First-principles data

According to DFT (LDA), an antiparallel bilayer of H-WTe2 on HfS2 in AbC BaB stacking (sites lettered from the bottom, anions in capitals, strained to a common lattice) (remark: not checked against measurements; rough, as the gap is nearly or fully closed) has an energy relative to AbC AcA stacking of 46.32 meV per unit cell, a vertical separation between the closest atomic planes of neighboring layers of 3.216 Å, a potential step (top vacuum minus bottom vacuum) of 412.5 mV, an interlayer shear frequency ω_S in the rigid-layer model of 8.0 cm^-1 and a LB mode frequency (rigid-layer approximation) of 26.7 cm^-1.

According to r2SCAN+rVV10, an antiparallel bilayer of H-WTe2 on SnS2 midway between AbC AcA and AbC BaB stacking (sites lettered from the bottom, anions in capitals, strained to a common lattice) (remark: not checked against measurements; rough, as the gap is nearly or fully closed) has an energy relative to AbC AcA stacking of 28.45 meV per unit cell, a vertical separation between the closest atomic planes of neighboring layers of 3.447 Å and a potential step (top vacuum minus bottom vacuum) of 170.0 mV.